Calculated properties

Task: estimate the DFT (r2SCAN) result for Br1 Cl1 O2 Pr2 (space group P4mm, tetragonal).
Answer: formation energy -3.25 eV/atom